First-principles data

With r2SCAN, we obtain for Ba2TaO4 (space group I4/mmm) an optical transmission window width above the lowest-energy plasmon of 3.04 eV, a bandwidth of hyperbolic dispersion of 0.43 eV, a chroma of 25, a CIELAB lightness of 29, a color coordinate a* of 25 and a b* of -3.

With r2SCAN, we obtain for cubic YBi<sub>12</sub>O<sub>20</sub> (space group I23) an optical transmission window width above the lowest-energy plasmon of 0.08 eV, a bandwidth of hyperbolic dispersion of 0.00 eV, a chroma of 5, a CIELAB lightness of 50, a color coordinate a* of -1 and a b* of -5.

Calculations on Ba3Au2O (space group Cmcm) with r2SCAN+rVV10 yield an optical transmission window width above the lowest-energy plasmon of 0.00 eV, a bandwidth of hyperbolic dispersion of 0.00 eV, a chroma of 17, a CIELAB lightness of 52, a color coordinate a* of 14 and a b* of 8.

Calculations on cubic perovskite SrNbO<sub>3</sub> (space group Pm-3m) with r2SCAN yield an optical transmission window width above the lowest-energy plasmon of 0.52 eV, a bandwidth of hyperbolic dispersion of 0.00 eV, a chroma of 86, a CIELAB lightness of 67, a color coordinate a* of 47 and a b* of 71.

Calculations on monoclinic Sr<sub>2</sub>Y<sub>3</sub>Te<sub>6</sub> (space group C2/m) with r2SCAN+rVV10 yield an optical transmission window width above the lowest-energy plasmon of 1.46 eV, a bandwidth of hyperbolic dispersion of 0.04 eV, a chroma of 13, a CIELAB lightness of 56, a color coordinate a* of -1 and a b* of -13.

With r2SCAN, we obtain for monoclinic La<sub>4</sub>HfN<sub>5</sub> (space group C2/m) an optical transmission window width above the lowest-energy plasmon of 0.37 eV, a bandwidth of hyperbolic dispersion of 0.00 eV, a chroma of 3, a CIELAB lightness of 54, a color coordinate a* of -1 and a b* of -3.

Calculations on ScHf3N4 (space group Cmmm) with r2SCAN yield an optical transmission window width above the lowest-energy plasmon of 0.15 eV, a bandwidth of hyperbolic dispersion of 0.00 eV, a chroma of 16, a CIELAB lightness of 97, a color coordinate a* of -5 and a b* of 15.

With r2SCAN+rVV10, we obtain for Ba2InO4 (space group I4/mmm) an optical transmission window width above the lowest-energy plasmon of 0.00 eV, a bandwidth of hyperbolic dispersion of 0.00 eV, a chroma of 17, a CIELAB lightness of 41.5, a color coordinate a* of 17 and a b* of 2.